DFT results

Compound	Space group	Case	Method	Remark	Result
ScHfSb	P4/nmm	(101) surface, ending in Sb over Hf	r2SCAN meta-GGA	-	tensile surface stress averaged over directions 1.8 N/m
Ag2BeSnSe4	I-4	Se vacancy, in the growth that favours it most	r2SCAN+rVV10 with HSE06 band edges	further charges may be stable	formation energy with Fermi level at valence band top (charge 0) 1.48 eV
La2Pt3Al4Si2	Cmmm	(130)-oriented surface, top layer La, then Al	r2SCAN meta-GGA	-	surface energy 1.30 J/m2
ScGa3N4	Cm	missing Sc atom (V(Sc))	r2SCAN with HSE06 band edges	further charges may be stable	transition level above valence band (0/-1) 1.83 eV; transition level below conduction band (0/-1) 1.56 eV; transition level above valence band (-1/-2) 2.20 eV; transition level below conduction band (-1/-2) 1.19 eV; transition level above valence band (-2/-3) 2.54 eV; transition level below conduction band (-2/-3) 0.85 eV
Mg2Ga2Se4S	P-3m1	-	r2SCAN+rVV10	-	exfoliation energy 15.9 meV/Å²; exfoliation energy 23 meV/atom; layer ionisation energy 5.30 eV; layer electron affinity 3.92 eV; layer thickness between outermost nuclei 12.59 Å
rock salt MgO	-	Zr substitutional on Mg (Zr(Mg))	r2SCAN with HSE06 band edges	-	zero phonon line (hole capture at charge +1) 4.95 eV; relaxation energy (hole capture at charge +1) 1.28 eV; mean phonon energy (hole capture at charge +1) 80 meV; lower bound on the Huang Rhys factor (hole capture at charge +1) 16.0; classical barrier to nonradiative capture (hole capture at charge +1) 2.63 eV; emission peak if radiative (hole capture at charge +1) 3.67 eV
In3PO4	P63	F substitutional on O (F(O)), Wyckoff 6c, x = 0.13, y = 0.55, z = 0.62	r2SCAN with HSE06 band edges	-	emission width at 300 K (hole capture at charge 0) 0.35 eV
SbAsSe3	Pnma	Co substitutional on As (Co(As)), at the allowed chemical potentials that minimize its formation energy	r2SCAN+rVV10 with HSE06 band edges	further charges may be stable	formation energy with Fermi level in mid gap 0.44 eV